At the GW (G0W0@r2SCAN) level, monoclinic Cs2SiB4O9 (space group C2) (start: r²SCAN) shows a computed energy gap of 8.02 eV.
At the r2SCAN+rVV10 level, trigonal Bi3SeBr7 (space group P3m1) shows a computed energy gap of 2.48 eV.
According to HSE, triclinic La2W2O9 (space group P-1) has a computed energy gap of 4.51 eV.
At the DD-r2SCANH with spin-orbit coupling level, monoclinic AgMgGaTe3 (space group Cm) shows a computed energy gap of 1.18 eV.
According to HSE, Na3GeTaSi3O12 (space group Ia-3) has a computed energy gap of 5.36 eV.
According to r²SCAN, monoclinic ScTi2N2 (space group C2/m) has a computed energy gap of 0.00 eV.
According to r²SCAN, Co2FePb (space group Fm-3m) has a computed energy gap of 0.00 eV.
At the G0W0 with spin-orbit coupling level, pyrochlore La2Hf2O7 (space group Fd-3m) shows a computed energy gap of 6.40 eV. As measured, La2Hf2O7 (pyrochlore, Fd-3m) has an optical gap of 5.55 eV (film, indirect, annealed at 950 C, transmittance Tauc plot).